crystal & symmetry & functional & result \\
\hline
Ta4GaC4 & I4/m, tetragonal & DFT (PBEsol) & V/N 12.1 Å^3/atom \\
OsSb3 & Im-3 & r2SCAN meta-GGA & enthalpy of formation 0.02 eV atom⁻¹ \\